crystal & space group & theory & crystallographic density D$_x$ [g/cm^3] & mean NN distance [Å] & unit-cell parameter a [Å] & lattice constant b [Å] & cell parameter along the c axis [Å] & conventional-cell β [°] \\
\hline
Ru2IrNiSi8 & P2/m & r2SCAN & 6.471 & 2.374 & 6.820 & 3.912 & 6.912 & 109.4 \\